Compound	System	Functional	Remark	Result
Ga dangling-bond centre with two As and one O neighbours near the interface of Al<sub>2</sub>O<sub>3</sub> and cation-terminated In<sub>0.5</sub>Ga<sub>0.5</sub>As(001)	0.5 Å into the In0.5Ga0.5As from interface 2, the lower cation-terminated (001) face of In0.5Ga0.5As against Al2O3, total charge 0, reaction: Ga-Cl + H2O → Ga-OH + HCl	r²SCAN + harmonic transition-state theory	one path at one site in one model; only H's modes are counted; no tunnelling; not checked against measurements	KIE (k<sub>H</sub>/k<sub>D</sub>) of the forward reaction at 125 °C 3.2; KIE (k<sub>H</sub>/k<sub>D</sub>) of the forward reaction at 400 °C 2.1
T4-type C adatom (directly above a second-layer C) with a dangling bond backed by three Si, near nitrided SiO<sub>2</sub> on the polar faces of 4H-SiC	0.5 Å into the amorphous SiO2 from interface 1, the Si face, (0001), of 4H-SiC against nitrided SiO2, total charge +1, reaction: C-H → bare C + H in a nearby bond	r²SCAN + harmonic transition-state theory	one path at one site in one model; a route with other bond changes is lower; the bonds that change differ from those named; an end point may not be fully relaxed; more than one step, with one saddle converged; only H's modes are counted; no tunnelling; the same calculation in HSE06 missed its lab check	KIE (k<sub>H</sub>/k<sub>D</sub>) of the forward reaction at 125 °C 4.1; KIE (k<sub>H</sub>/k<sub>D</sub>) of the forward reaction at 400 °C 2.4
interface model 2 of SiO<sub>2</sub> on Si(001)	Si dangling bond (backed by three Si, a model of the Pb1 centre) near the interface, 1.1 Å into the Si from interface 2, total charge 0, reaction: Si• + H2O → Si-OH + H	r²SCAN + harmonic transition-state theory	one path at one site in one model; the released atom ends up bonded, not free; only H's modes are counted; no tunnelling; not checked against measurements	KIE (k<sub>H</sub>/k<sub>D</sub>) of the forward reaction at 125 °C 6.4; KIE (k<sub>H</sub>/k<sub>D</sub>) of the forward reaction at 400 °C 3.1; KIE (k<sub>H</sub>/k<sub>D</sub>) of the reverse reaction at 125 °C 2.0; KIE (k<sub>H</sub>/k<sub>D</sub>) of the reverse reaction at 400 °C 1.7
Ga DB (Sb_2O back-bonded) near Al<sub>2</sub>O<sub>3</sub>/GaSb(001) with Ga termination	0.2 Å into the GaSb from interface 1, the upper cation-terminated (001) face of GaSb against Al2O3, total charge 0, reaction: Ga• + H2O → Ga-OH + H	r²SCAN + harmonic transition-state theory	one path at one site in one model; more than one step, with one saddle converged; the released atom ends up bonded, not free; the reactants have a lower arrangement; only H's modes are counted, with one too many at the saddle; no tunnelling; not checked against measurements	KIE (k<sub>H</sub>/k<sub>D</sub>) of the forward reaction at 125 °C 3.2; KIE (k<sub>H</sub>/k<sub>D</sub>) of the forward reaction at 400 °C 1.7
regular N atom near the interface of Si<sub>4</sub>O<sub>5</sub>N<sub>2</sub> on Si(001)	0.1 Å into the amorphous Si4O5N2 from interface 2, total charge +1, reaction: H in a bond of the channel → H on the interface's N	r²SCAN + harmonic transition-state theory	one path at one site in one model; the reactants have a lower arrangement; only H's modes are counted; no tunnelling; not checked against measurements	KIE (k<sub>H</sub>/k<sub>D</sub>) of the forward reaction at 125 °C 1.9; KIE (k<sub>H</sub>/k<sub>D</sub>) of the forward reaction at 400 °C 1.6
Ga dangling bond back-bonded to three N atoms near the interface of SiO<sub>2</sub> on the polar faces of Al<sub>0.25</sub>Ga<sub>0.75</sub>N	0.6 Å into the Al0.25Ga0.75N from interface 1, the metal face, (0001), of Al0.25Ga0.75N against SiO2, total charge 0, reaction: among the atoms of Ga• + H2O, a step that breaks Ga-O and O-H and forms Al-O, Ga-H, Ga-O and Ga-O	r²SCAN + harmonic transition-state theory	one path at one site in one model; a more direct path may be much lower; may include a change elsewhere in the stack; the reactants have a lower arrangement; only H's modes are counted, with one too many at the saddle; no tunnelling; not checked against measurements	KIE (k<sub>H</sub>/k<sub>D</sub>) of the forward reaction at 125 °C 4.3; KIE (k<sub>H</sub>/k<sub>D</sub>) of the forward reaction at 400 °C 2.0
Ge_2Si≡Ge• defect near the interface of SiO<sub>2</sub> on unstrained Si<sub>0.25</sub>Ge<sub>0.75</sub>(001)	0.5 Å into the Si0.25Ge0.75 from interface 2, total charge 0, reaction: Ge-H → bare Ge + H on a nearby anion	r²SCAN + harmonic transition-state theory	one path at one site in one model; only H's modes are counted; no tunnelling; the same calculation in HSE06 missed its lab check	KIE (k<sub>H</sub>/k<sub>D</sub>) of the forward reaction at 125 °C 2.3; KIE (k<sub>H</sub>/k<sub>D</sub>) of the forward reaction at 400 °C 1.8; KIE (k<sub>H</sub>/k<sub>D</sub>) of the reverse reaction at 125 °C 5.3; KIE (k<sub>H</sub>/k<sub>D</sub>) of the reverse reaction at 400 °C 2.9
O vacancy in the near-interface region of SiO<sub>2</sub> on polar-face GaN	3.0 Å into the amorphous SiO2 from interface 1, the Ga face, (0001), of GaN against SiO2, total charge 0, reaction: Si-Si + H2O → Si-OH + H-Si	r²SCAN + harmonic transition-state theory	one path at one site in one model; may include a change elsewhere in the stack; only H's modes are counted; no tunnelling; not checked against measurements	KIE (k<sub>H</sub>/k<sub>D</sub>) of the forward reaction at 125 °C 4.1; KIE (k<sub>H</sub>/k<sub>D</sub>) of the forward reaction at 400 °C 2.4; KIE (k<sub>H</sub>/k<sub>D</sub>) of the reverse reaction at 125 °C 2.4; KIE (k<sub>H</sub>/k<sub>D</sub>) of the reverse reaction at 400 °C 1.8
regular Ge-O bond near the interface of GeO<sub>2</sub> on Ge(001)	1.4 Å into the amorphous GeO2 from interface 1, total charge 0, reaction: among the atoms of Ge-O + H2O, a step that breaks Ge-O and O-H and forms Ge-O and O-H	r²SCAN + harmonic transition-state theory	one path at one site in one model; a more direct path may be much lower; more than one step, with one saddle converged; only H's modes are counted; no tunnelling; not checked against measurements	KIE (k<sub>H</sub>/k<sub>D</sub>) of the forward reaction at 125 °C 3.9; KIE (k<sub>H</sub>/k<sub>D</sub>) of the forward reaction at 400 °C 2.4; KIE (k<sub>H</sub>/k<sub>D</sub>) of the reverse reaction at 125 °C 3.4; KIE (k<sub>H</sub>/k<sub>D</sub>) of the reverse reaction at 400 °C 2.3
normal Hf-O bond in the near-interface region of HfO<sub>2</sub> on GaAs(110)	1.8 Å into the amorphous HfO2 from interface 1, the upper (110) face of GaAs against HfO2, total charge 0, reaction: Hf-O + H2 → Hf-H + H-O	r²SCAN + harmonic transition-state theory	one path at one site in one model; the reactants have a lower arrangement; only H's modes are counted; no tunnelling; not checked against measurements	KIE (k<sub>H</sub>/k<sub>D</sub>) of the forward reaction at 125 °C 3.1; KIE (k<sub>H</sub>/k<sub>D</sub>) of the forward reaction at 400 °C 2.3